First-principles data

formula, symmetry, case, theory, photon energy at which absorption reaches 1 per μm [eV]
VCr₃O₆, R3, "gap: own, wavelength: 589, thickness: 500", "r2SCAN+U with independent particles and r2SCAN+U's gap, where absorption reaches 1 per μm", 1.39